First-principles data

Compound & Case & Functional & Remark & Passivation reaction energy with bulk orthorhombic S8 as atom reservoir (exothermic if negative), Fermi level at midgap of amorphous InGaZnO4 [eV] & Passivation energy, H2S in and H2 out, exothermic < 0, Fermi level at amorphous InGaZnO4 mid-gap [eV] \\
\hline
an O vacancy with added S near the interface of amorphous Al2O3 on amorphous InGaZnO4 & 0.7 Å into the amorphous InGaZnO4 from interface 2 & HISS & one site in one model; a lower structure may be missing; the passivant doesn't stay bonded at the defect; includes a wider rearrangement of the stack; an unsure charge correction; its depth differs with its charge; not checked against measurements & -5.09 & -4.60 \\